Calculations on Ta diffusion along the coincidence interface of Rh(111) with O-terminated α-quartz SiO2(0001) (matched at 13:4 surface cells, rotated by 13.9°, SiO2 strained by -1.5% and -1.5%) with RPBE (remark: the same calculation in r2SCAN missed its lab check; an idealized interface) yield an excess energy of Ta on a substitutional site over the most favorable Ta configuration there of 0.00 eV and a ΔE(Ta_Rh–V_Rh) vs. the lowest-energy Ta configuration there of 0.89 eV.